Task: estimate the r²SCAN result for Ga₂In₂PN₂Sb (C2) (1 + 1 superlattice).
Answer: volume 19.2 Å³/atom

Task: estimate the SevenNet-0 (machine-learned potential) result for VNbZr₂C₂N₂ (P2/m) (2 + 2 superlattice).
Answer: shear modulus (Hill average) 103.9 GPa, Young's modulus (Hill average) 275.0 GPa, Poisson's ratio (Hill average) 0.323, longitudinal speed of sound in a polycrystal 7.590 km/s, transverse speed of sound in a polycrystal 3.883 km/s and elastic Debye temperature 575.6 K